DFT results

crystal & space group & theory & result \\
\hline
La4SbS3 & Pmmm & r2SCAN+rVV10 & average atomic basin volume of lanthanum from Bader analysis 23.3 Å³; average atomic basin volume of antimony from Bader analysis 39.6 Å³; average atomic basin volume of sulfur from Bader analysis 29.7 Å³ \\
CaNi$_{3}$AlB & P6/mmm & DFT-r2SCAN & average atomic basin volume of calcium from Bader analysis 12.6 Å³; average atomic basin volume of nickel from Bader analysis 15.9 Å³; average atomic basin volume of aluminum from Bader analysis 9.3 Å³; average atomic basin volume of boron from Bader analysis 8.1 Å³ \\
YAl2Sn2 & Cmcm & DFT-r2SCAN & average atomic basin volume of yttrium from Bader analysis 16.6 Å³; average atomic basin volume of aluminum from Bader analysis 17.7 Å³; average atomic basin volume of tin from Bader analysis 29.4 Å³ \\
LaFeRhSi2 & I-4m2 & DFT-r2SCAN & average atomic basin volume of lanthanum from Bader analysis 20.3 Å³; average atomic basin volume of iron from Bader analysis 13.6 Å³; average atomic basin volume of rhodium from Bader analysis 19.7 Å³; average atomic basin volume of silicon from Bader analysis 16.3 Å³ \\
Sr$_{3}$Ge$_{2}$N$_{2}$ & P2$_{1}$/m & DFT-r2SCAN & average atomic basin volume of strontium from Bader analysis 19.7 Å³; average atomic basin volume of germanium from Bader analysis 30.0 Å³; average atomic basin volume of nitrogen from Bader analysis 18.6 Å³ \\
NdFe2Ge2 & I4/mmm & DFT-r2SCAN & average atomic basin volume of neodymium from Bader analysis 19.2 Å³; average atomic basin volume of iron from Bader analysis 14.0 Å³; average atomic basin volume of germanium from Bader analysis 20.3 Å³ \\
NbV$_{2}$Pt$_{8}$ & C2/m & DFT-r2SCAN & average atomic basin volume of niobium from Bader analysis 11.5 Å³; average atomic basin volume of vanadium from Bader analysis 9.2 Å³; average atomic basin volume of platinum from Bader analysis 17.0 Å³ \\
C$_{6}$H$_{16}$CoN$_{10}$O$_{8}$ & P$\bar{1}$ & r2SCAN+rVV10 & average atomic basin volume of cobalt from Bader analysis 9.3 Å³; average atomic basin volume of carbon from Bader analysis 5.7 Å³; average atomic basin volume of oxygen from Bader analysis 15.7 Å³; average atomic basin volume of nitrogen from Bader analysis 12.6 Å³; average atomic basin volume of hydrogen from Bader analysis 2.8 Å³ \\
OsBr$_{5}$Cl & P$\bar{1}$ & r2SCAN+rVV10 & average atomic basin volume of osmium from Bader analysis 15.2 Å³; average atomic basin volume of bromine from Bader analysis 31.4 Å³; average atomic basin volume of chlorine from Bader analysis 28.6 Å³ \\
RbBC4N4 & I41/a & DFT-r2SCAN & average atomic basin volume of rubidium from Bader analysis 27.9 Å³; average atomic basin volume of boron from Bader analysis 1.9 Å³; average atomic basin volume of carbon from Bader analysis 11.7 Å³; average atomic basin volume of nitrogen from Bader analysis 23.0 Å³ \\
normal spinel MnGa$_{2}$O$_{4}$ & - & r2SCAN+U & average atomic basin volume of manganese from Bader analysis 11.9 Å³; average atomic basin volume of gallium from Bader analysis 7.1 Å³; average atomic basin volume of oxygen from Bader analysis 12.4 Å³ \\
Sr2Au3Zn4In & P-4m2 & DFT-r2SCAN & average atomic basin volume of strontium from Bader analysis 19.3 Å³; average atomic basin volume of gold from Bader analysis 28.6 Å³; average atomic basin volume of zinc from Bader analysis 17.1 Å³; average atomic basin volume of indium from Bader analysis 23.7 Å³ \\
BiPdSbO$_{6}$ & P312 & DFT-r2SCAN & average atomic basin volume of bismuth from Bader analysis 17.8 Å³; average atomic basin volume of palladium from Bader analysis 10.9 Å³; average atomic basin volume of antimony from Bader analysis 9.1 Å³; average atomic basin volume of oxygen from Bader analysis 13.5 Å³ \\
HfPd$_{4}$Pt$_{4}$ & I4/mmm & DFT-r2SCAN & average atomic basin volume of hafnium from Bader analysis 11.3 Å³; average atomic basin volume of palladium from Bader analysis 14.9 Å³; average atomic basin volume of platinum from Bader analysis 17.1 Å³ \\
Zn3GaAl & P63mc & DFT-r2SCAN & average atomic basin volume of zinc from Bader analysis 15.4 Å³; average atomic basin volume of gallium from Bader analysis 16.5 Å³; average atomic basin volume of aluminum from Bader analysis 13.9 Å³ \\
ZnMn$_{4}$F$_{10}$ & R$\bar{3}$m & r2SCAN+U & average atomic basin volume of zinc from Bader analysis 8.8 Å³; average atomic basin volume of manganese from Bader analysis 9.8 Å³; average atomic basin volume of fluorine from Bader analysis 12.2 Å³ \\
Ba$_{5}$Fe$_{3}$W$_{2}$O$_{15}$ & C2/m & r2SCAN+U & average atomic basin volume of barium from Bader analysis 21.0 Å³; average atomic basin volume of iron from Bader analysis 8.3 Å³; average atomic basin volume of tungsten from Bader analysis 8.4 Å³; average atomic basin volume of oxygen from Bader analysis 12.5 Å³ \\
La$_{3}$Zn$_{8}$ & Immm & DFT-r2SCAN & average atomic basin volume of lanthanum from Bader analysis 24.3 Å³; average atomic basin volume of zinc from Bader analysis 20.7 Å³ \\
Zr2BC & Cmcm & DFT-r2SCAN & average atomic basin volume of zirconium from Bader analysis 12.9 Å³; average atomic basin volume of boron from Bader analysis 13.0 Å³; average atomic basin volume of carbon from Bader analysis 15.1 Å³ \\
BeSiAsP & Cc & DFT-r2SCAN & average atomic basin volume of beryllium from Bader analysis 2.5 Å³; average atomic basin volume of silicon from Bader analysis 10.6 Å³; average atomic basin volume of arsenic from Bader analysis 29.3 Å³; average atomic basin volume of phosphorus from Bader analysis 28.7 Å³ \\
Y7SbP5 & Cmcm & r2SCAN+rVV10 & average atomic basin volume of yttrium from Bader analysis 16.8 Å³; average atomic basin volume of antimony from Bader analysis 44.5 Å³; average atomic basin volume of phosphorus from Bader analysis 31.0 Å³ \\
Co$_{7}$Ni & Fm$\bar{3}$m & DFT-r2SCAN & average atomic basin volume of cobalt from Bader analysis 10.7 Å³; average atomic basin volume of nickel from Bader analysis 11.0 Å³ \\
Y$_{2}$NiSb & Pnma & DFT-r2SCAN & average atomic basin volume of yttrium from Bader analysis 18.2 Å³; average atomic basin volume of nickel from Bader analysis 20.3 Å³; average atomic basin volume of antimony from Bader analysis 40.1 Å³ \\
TiPtAl & P$\bar{6}$2c & DFT-r2SCAN & average atomic basin volume of titanium from Bader analysis 10.2 Å³; average atomic basin volume of platinum from Bader analysis 30.0 Å³; average atomic basin volume of aluminum from Bader analysis 7.3 Å³ \\
CdFe$_{3}$(CO$_{3}$)$_{4}$ & P1 & r2SCAN+U & average atomic basin volume of cadmium from Bader analysis 14.8 Å³; average atomic basin volume of iron from Bader analysis 9.8 Å³; average atomic basin volume of carbon from Bader analysis 2.9 Å³; average atomic basin volume of oxygen from Bader analysis 12.9 Å³ \\
Zr$_{4}$ZnAs & P4/mcc & DFT-r2SCAN & average atomic basin volume of zirconium from Bader analysis 19.2 Å³; average atomic basin volume of zinc from Bader analysis 20.7 Å³; average atomic basin volume of arsenic from Bader analysis 22.0 Å³ \\
Cs2PbZr3O8 & R3m & DFT-r2SCAN & average atomic basin volume of cesium from Bader analysis 35.9 Å³; average atomic basin volume of lead from Bader analysis 32.4 Å³; average atomic basin volume of zirconium from Bader analysis 10.5 Å³; average atomic basin volume of oxygen from Bader analysis 16.4 Å³ \\
Ti2PdC & R-3m & DFT-r2SCAN & average atomic basin volume of titanium from Bader analysis 9.3 Å³; average atomic basin volume of palladium from Bader analysis 21.3 Å³; average atomic basin volume of carbon from Bader analysis 12.5 Å³ \\
Ta$_{2}$RuB$_{2}$ & P4/mnc & DFT-r2SCAN & average atomic basin volume of tantalum from Bader analysis 11.9 Å³; average atomic basin volume of ruthenium from Bader analysis 15.5 Å³; average atomic basin volume of boron from Bader analysis 9.7 Å³ \\
EuTl2 & P63/mmc & DFT-r2SCAN & average atomic basin volume of europium from Bader analysis 23.5 Å³; average atomic basin volume of thallium from Bader analysis 33.4 Å³ \\
ZnMnN & R3m & DFT-r2SCAN & average atomic basin volume of zinc from Bader analysis 14.7 Å³; average atomic basin volume of manganese from Bader analysis 9.7 Å³; average atomic basin volume of nitrogen from Bader analysis 11.0 Å³ \\
Cs$_{2}$Pd$_{3}$Se$_{4}$ & Fmmm & r2SCAN+rVV10 & average atomic basin volume of cesium from Bader analysis 36.4 Å³; average atomic basin volume of palladium from Bader analysis 20.2 Å³; average atomic basin volume of selenium from Bader analysis 30.1 Å³ \\